DFT results

## WMoSSe3 (P3m1)
HSE06 results
calculated minimum vertical band gap: 2.037 eV

## Ge1 O4 Si1 (F-43m)
B3LYP results
calculated minimum vertical band gap: 6.293 eV

## Cl1 O4 Tl1 (F-43m), +2.25% biaxial strain in the (110) plane
HSE06@PBE results
calculated minimum vertical band gap: 6.154 eV

## Cl4 Cu1 Na3 (P-43m), on the lattice of Na3CuBr4
PBE results
calculated minimum vertical band gap: 1.432 eV